First-principles data

When Cs₄O₃Zn (P2₁/c) is calculated with r2SCAN+rVV10, the me* along [101̄] is 0.37 m_e, the me* along [101] is 0.43 m_e and the me* along b is 0.44 m_e.
We ran r2SCAN+rVV10 on ordered Mg₀.₂₅Cd₀.₅Zn₀.₂₅Se (I4̄) and found that its me* in the ab plane is 0.15 m_e and its electron effective mass me* along the c direction is 0.15 m_e.
When AlBiHf₂Pt₂ (I4̄2d) is calculated with DFT (r2SCAN), the me* in the ab plane is 0.60 m_e and the electron effective mass me* along the c direction is 0.98 m_e.
We ran r2SCAN+rVV10 on C₃H₁₀NO₃P (P2₁) and found that its electron mass 2° off the [101̄] direction is 0.91 m_e, its electron mass 5° off the [101] direction is 1.1 m_e and its me* along b is 1.6 m_e.
We ran r2SCAN+rVV10 on F₂GeO (Pnna) and found that its me* along b is 0.58 m_e, its effective electron mass in the a direction is 0.64 m_e and its electron effective mass me* along the c direction is 0.66 m_e.
When Cl₂H₂Zn (P4₂/mmc) is calculated with r2SCAN+rVV10, the me* in the ab plane is 0.52 m_e and the electron effective mass me* along the c direction is 3.0 m_e.
When AgLiS (Cmme) is calculated with DFT (r2SCAN), the electron effective mass me* along the c direction is 0.36 m_e, the me* along b is 0.45 m_e and the effective electron mass in the a direction is 0.89 m_e.
When AuN₂Te (P1̄) is calculated with r2SCAN+rVV10, the electron effective mass at 5° from the a axis is 0.29 m_e, the electron effective mass at 8° from the b axis is 2.0 m_e and the electron mass 2° off the ab-plane normal is 21 m_e.
We ran r2SCAN+rVV10 on GaRhSe3 (Pnma) and found that its me* along b is 0.76 m_e, its effective electron mass in the a direction is 0.83 m_e and its electron effective mass me* along the c direction is 1.7 m_e.
When Br₈Li₂NpPb (P1̄) is calculated with r2SCAN+rVV10, the electron mass 15° off the [11̄0] direction is 10 m_e and the electron mass 18° off the [111̄] direction is 20 m_e.
We ran r2SCAN+rVV10 on Ag₂ClHS (P4mm) and found that its me* in the ab plane is 0.28 m_e and its electron effective mass me* along the c direction is 0.82 m_e.
When C30H24N4O2 (P1) is calculated with r2SCAN+rVV10, the electron mass 3° off the [11̄0] direction is 4.5 m_e and the electron mass 11° off the [110] direction is 14 m_e.
We ran r2SCAN+rVV10 on Rb₃SbSe₄ (Pnma) and found that its me* along b is 0.37 m_e, its effective electron mass in the a direction is 0.72 m_e and its electron effective mass me* along the c direction is 0.82 m_e.
We ran r2SCAN+rVV10 on KSe₄SiY (P2₁) and found that its me* along b is 0.65 m_e, its electron effective mass at 3° from the a axis is 1.1 m_e and its electron mass 3° off the ab-plane normal is 17 m_e.
When CuMgPdF6 (P42nm) is calculated with DFT (r2SCAN), the me* in the ab plane is 3.2 m_e.
When Ca₃Mn(SO₄)₂(OH)₆·3H₂O (P6₃/mmc) is calculated with r2SCAN+U, the electron effective mass me* along the c direction is 48 m_e.